Calculated properties

compound  case  functional  remark  result
amorphous SiO2 with 4.1 OH groups/nm²  Hf atom (in Br2Hf; bonded to 2 Br, and to 2 O of the surface) of the adsorbed product of the step O-H* + O-HfBr3* → (O)2HfBr2* + HBr (earlier: HfBr4 binds at O-H and loses Br as HBr), surface coverage 0.69 nm⁻²  r2SCAN ΔSCF on r2SCAN+rVV10 geometries  not checked against measurements; one small patch, and a learned potential made the glass; the surface is metastable, as it has a lower form; the product may have lower forms; less sure for a transition metal in a compound  ΔEB(Hf 4f7/2) relative to Hf bound to 4 Br in HfBr4(g) -0.71 eV; Hf 4f7/2 CLS in the initial-state approximation, relative to Hf bonded to 4 Br in an isolated HfBr4 molecule -0.49 eV; Hf 4f7/2 core-level shift minus its initial-state part, relative to Hf bonded to 4 Br in gas-phase HfBr4 -0.22 eV
amorphous HfO2 with 6.7 OH groups/nm²  surface Hf atom (bonded to 6 O, and to F of the adsorbate; 1.4 Å below the adsorbate-free surface's top heavy atom) beside intact adsorbed hexafluoroacetylacetone (enol), surface coverage 0.84 nm⁻²  PBEsol ΔSCF on r2SCAN+rVV10 geometries  its lab check passed, but had no case like this; one small patch, and a learned potential made the glass; at best metastable, as a reacted form is lower; a bond of the surface opens; less sure for a transition metal in a compound  Hf 4f7/2 core-level shift with respect to the substrate line 0.85 eV
Si0.5Ge0.5(100)-(2×1):H with one H per dimer atom  Hf atom (in C6H18HfN3; bonded to 3 N, and to Si of the surface) of the adsorbed product of the step Si-H* + Hf(NMe2)4 → Si-Hf(NMe2)3* + HNMe2, surface coverage 0.82 nm⁻²  HSE06 ΔSCF on r2SCAN+rVV10 geometries  not checked against measurements; one random arrangement of the alloy; the product may have lower forms; less sure for a transition metal in a compound  Hf 4f7/2 core-level shift referenced to Hf bound to 4 N in gaseous TDMAH -0.22 eV
O(2×1)/Mo(110) with threefold-hollow adsorption at θ_O = 0.5  Hf atom (bonded to 12 C) of intact adsorbed HfCp2Me2, surface coverage 0.89 nm⁻²  r2SCAN ΔSCF on r2SCAN+rVV10 geometries  not checked against measurements; at best metastable, as a reacted form is lower; less sure for a transition metal in a compound  core-level Hf 4f7/2 binding-energy shift (relative to Hf bonded to 12 C in gaseous HfCp2Me2, after adding the adsorbate-free surface's work function) 0.05 eV; initial-state part of the Hf 4f7/2 shift (relative to Hf bonded to 12 C in gaseous HfCp2Me2, after adding the adsorbate-free surface's work function) 2.38 eV; final-state (screening) part of the Hf 4f7/2 shift (relative to Hf bonded to 12 C in gaseous HfCp2Me2, after adding the adsorbate-free surface's work function) -2.33 eV
hydroxylated α-Al2O3(0001) termination with 15.3 μ-OH/nm²  Hf atom (bonded to 4 I, and to 3 O of the surface) of intact adsorbed HfI4, surface coverage 0.73 nm⁻²  r2SCAN ΔSCF on r2SCAN+rVV10 geometries  not checked against measurements; less sure for a transition metal in a compound  ΔEB(Hf 4f7/2) relative to Hf bound to 4 I in HfI4(g) -2.06 eV; Hf 4f7/2 CLS in the initial-state approximation, relative to Hf bonded to 4 I in an isolated HfI4 molecule -1.32 eV; Hf 4f7/2 core-level shift minus its initial-state part, relative to Hf bonded to 4 I in gas-phase HfI4 -0.74 eV
pristine RuAl(110)  Hf atom (bonded to 3 N and C, and to Ru and Al of the surface) of intact adsorbed HfCp(NMe2)3, surface coverage 1.00 nm⁻²  RPBE ΔSCF on r2SCAN+rVV10 geometries  not checked against measurements; partly dissociated, with a bond stretched by over 18%; at best metastable, as a reacted form is lower; less sure for a transition metal in a compound  core-level Hf 4f7/2 binding-energy shift (relative to Hf bonded to 3 N and 5 C in gaseous HfCp(NMe2)3, after adding the adsorbate-free surface's work function) -0.82 eV
AlN(0001), with NH2 on three in four of the top Al atoms and NH3 on the rest  Hf atom (bonded to 4 Cl, and to 3 N of the surface) of intact adsorbed HfCl4, coverage 1.00 per nm²  HSE06 ΔSCF on r2SCAN+rVV10 geometries  not checked against measurements; the slab has an unscreened polarization field; less sure for a transition metal in a compound  ΔEB(Hf 4f7/2) relative to Hf bound to 4 Cl in HfCl4(g) -3.90 eV
4H-SiC(0001) with each outermost Si capped by one OH  Hf atom (bonded to 4 Br, and to 3 O of the surface) of intact adsorbed HfBr4, surface coverage 1.02 nm⁻²  PBEsol ΔSCF on r2SCAN+rVV10 geometries  not checked against measurements; an idealized termination; less sure for a transition metal in a compound  ΔEB(Hf 4f7/2) relative to Hf bound to 4 Br in HfBr4(g) -2.10 eV